AlGe in Cmcm by r2SCAN meta-GGA -> magnetic moment 0.00 μB per atom
Ni2SrO4 in No. 11 by r2SCAN+U -> formation energy -1.61 eV per atom
AlHg3CuO5 in No. 4 by r2SCAN meta-GGA -> calculated band gap 1.13 eV
Ir2BaO5 in No. 74 by r2SCAN meta-GGA -> density 9.24 g/cm³, energy above competing phases 23 meV/atom, cohesive energy 5.29 eV/atom, states at Fermi level 0.50 per eV per atom
InZn2AsN4 in No. 7 by r2SCAN meta-GGA -> density 6.31 g/cm³, energy above competing phases 9 meV/atom, cohesive energy 3.54 eV/atom
MoSnHfTe6 in No. 143 by r2SCAN+rVV10 -> volume 30.8 Å³ per atom
Co2MnO6H in No. 8 by HSE06 hybrid DFT -> calculated least direct gap 1.62 eV
BeMgO2 in No. 31 by r2SCAN meta-GGA -> formation energy -2.88 eV per atom
Mo2SnO5 in No. 14 by r2SCAN+rVV10 -> density 6.24 g/cm³, energy above competing phases 18 meV/atom, states at Fermi level 0.12 per eV per atom
Nb2MnPd in I4/mmm, j: 0.85, double counting: fixed, bands: r2scan, kelvin: 600 by r2SCAN+DMFT at 600 K with J = 0.85 eV and a fixed double counting, paramagnetic -> paramagnet's gap by DMFT 0.0 eV, paramagnet's largest lasting local moment along one axis by DMFT 1.50 μB, largest instantaneous local moment along one axis by DMFT 2.53 μB
WLaBa2O6 in No. 14 by r2SCAN+U -> calculated band gap 1.01 eV
ScAg3GaBi3 in Pmm2 by r2SCAN+rVV10 -> magnetic moment 0.00 μB per atom